Al2Cu in I4/mcm, 0.2 at.% excess Al
functional: r2SCAN + transition-state theory with r2SCAN vibrations
remark: this method missed its lab check on diffusion in compounds; a lower path may exist
Arrhenius activation energy at 300 °C of the net-transport (not tracer) diffusivity of Al (along c): 1.27 eV
log10 of the net-transport (not tracer) diffusivity of Al in cm²/s at 100 °C (along c): -21.8
log10 of the net-transport (not tracer) diffusivity of Al in cm²/s at 300 °C (along c): -15.9
log10 of the net-transport (not tracer) diffusivity of Al in cm²/s at 400 °C (along c): -14.2
prefactor of the net-transport (not tracer) diffusivity of Al (along c): 2e-05 cm²/s
activation volume of the net-transport (not tracer) diffusivity of Al (along c): 0.34 atomic volumes

Al3Ni in Pnma, 0.2 at.% excess Ni
functional: r2SCAN + transition-state theory with r2SCAN vibrations
remark: this method missed its lab check on diffusion in compounds; leaves out a mechanism that could be faster; a lower path may exist
Arrhenius activation energy at 300 °C of the net-transport (not tracer) diffusivity of Al (along b): 1.81 eV
log10 of the net-transport (not tracer) diffusivity of Al in cm²/s at 100 °C (along b): -26.5
log10 of the net-transport (not tracer) diffusivity of Al in cm²/s at 300 °C (along b): -18.0
log10 of the net-transport (not tracer) diffusivity of Al in cm²/s at 400 °C (along b): -15.7
prefactor of the net-transport (not tracer) diffusivity of Al (along b): 0.007 cm²/s
activation volume of the net-transport (not tracer) diffusivity of Al (along b): 1.05 atomic volumes

AlAu in P21/m, stoichiometric crystal, cell with β = 92°
functional: r2SCAN + transition-state theory with r2SCAN vibrations
remark: this method missed its lab check on diffusion in compounds; a lower path may exist
Arrhenius activation energy at 300 °C of the net-transport (not tracer) diffusivity of Al (along b): 1.49 eV
log10 of the net-transport (not tracer) diffusivity of Al in cm²/s at 100 °C (along b): -21.3
log10 of the net-transport (not tracer) diffusivity of Al in cm²/s at 300 °C (along b): -14.3
log10 of the net-transport (not tracer) diffusivity of Al in cm²/s at 400 °C (along b): -12.4
prefactor of the net-transport (not tracer) diffusivity of Al (along b): 0.07 cm²/s
activation volume of the net-transport (not tracer) diffusivity of Al (along b): 0.74 atomic volumes

AlHf in Cmcm, 0.2 at.% excess Hf
functional: r2SCAN + transition-state theory with r2SCAN vibrations
remark: this method missed its lab check on diffusion in compounds; a lower path may exist
Arrhenius activation energy at 300 °C of the net-transport (not tracer) diffusivity of Al (along a): 2.79 eV
log10 of the net-transport (not tracer) diffusivity of Al in cm²/s at 100 °C (along a): -41.7
log10 of the net-transport (not tracer) diffusivity of Al in cm²/s at 300 °C (along a): -28.6
log10 of the net-transport (not tracer) diffusivity of Al in cm²/s at 400 °C (along a): -24.9
prefactor of the net-transport (not tracer) diffusivity of Al (along a): 0.0001 cm²/s
activation volume of the net-transport (not tracer) diffusivity of Al (along a): 0.63 atomic volumes

Al3Ru2 in I4/mmm, stoichiometric crystal
functional: RPBE + transition-state theory with r2SCAN vibrations
remark: the same calculation in r2SCAN missed its lab check on diffusion in compounds; uses lower magnetic states in which it wasn't relaxed; a lower path may exist
Arrhenius activation energy at 300 °C of the net-transport (not tracer) diffusivity of Al (in the basal plane): 2.79 eV
log10 of the net-transport (not tracer) diffusivity of Al in cm²/s at 100 °C (in the basal plane): -39.0
log10 of the net-transport (not tracer) diffusivity of Al in cm²/s at 300 °C (in the basal plane): -25.9
log10 of the net-transport (not tracer) diffusivity of Al in cm²/s at 400 °C (in the basal plane): -22.2

Ni2Al3 in P-3m1, 0.2 at.% excess Al
functional: PBEsol + transition-state theory with r2SCAN vibrations
remark: the same calculation in r2SCAN missed its lab check on diffusion in compounds; leaves out a mechanism that could be faster; a lower path may exist
Arrhenius activation energy at 300 °C of the net-transport (not tracer) diffusivity of Al (in the basal plane): 2.36 eV
log10 of the net-transport (not tracer) diffusivity of Al in cm²/s at 100 °C (in the basal plane): -37.5
log10 of the net-transport (not tracer) diffusivity of Al in cm²/s at 300 °C (in the basal plane): -26.3
log10 of the net-transport (not tracer) diffusivity of Al in cm²/s at 400 °C (in the basal plane): -23.2

Al3Pd2 in P-3m1, stoichiometric crystal
functional: r2SCAN + transition-state theory with r2SCAN vibrations
remark: this method missed its lab check on diffusion in compounds; a lower path may exist
Arrhenius activation energy at 300 °C of the net-transport (not tracer) diffusivity of Al (along c): 1.20 eV
log10 of the net-transport (not tracer) diffusivity of Al in cm²/s at 100 °C (along c): -17.4
log10 of the net-transport (not tracer) diffusivity of Al in cm²/s at 300 °C (along c): -11.8
log10 of the net-transport (not tracer) diffusivity of Al in cm²/s at 400 °C (along c): -10.2
prefactor of the net-transport (not tracer) diffusivity of Al (along c): 0.06 cm²/s
activation volume of the net-transport (not tracer) diffusivity of Al (along c): -0.63 atomic volumes

NbAl3 in I4/mmm, 0.2 at.% excess Nb, D022 structure
functional: RPBE + transition-state theory with r2SCAN vibrations
remark: the same calculation in r2SCAN missed its lab check on diffusion in compounds; leaves out a mechanism that could be faster; a lower path may exist
Arrhenius activation energy at 300 °C of the net-transport (not tracer) diffusivity of Al (in the basal plane): 2.25 eV
log10 of the net-transport (not tracer) diffusivity of Al in cm²/s at 100 °C (in the basal plane): -32.1
log10 of the net-transport (not tracer) diffusivity of Al in cm²/s at 300 °C (in the basal plane): -21.6
log10 of the net-transport (not tracer) diffusivity of Al in cm²/s at 400 °C (in the basal plane): -18.6